AsScSr (#139) by r²SCAN+rVV10 → E_f -1.1 eV per atom
In2RaSb2 (#187) by r²SCAN+rVV10 → E_f -0.6 eV per atom
chalcopyrite-type copper iron selenide by r²SCAN → E_f -0.4 eV per atom
hexagonal lanthanum(III) chloride by r²SCAN+rVV10 → E_f -2.9 eV per atom [experiment: formation enthalpy -1071.1 kJ/mol (298.15 K)]
Ni3CoO6 (R3) by r²SCAN+U → E_f -1.0 eV per atom
Sn3ZnZr5 (#193) by r²SCAN → E_f -0.6 eV per atom
PtTiO4 (I41md) by GGA-PBEsol → E_f -1.8 eV per atom
Be4OsSi (#216) by r²SCAN → E_f -0.4 eV per atom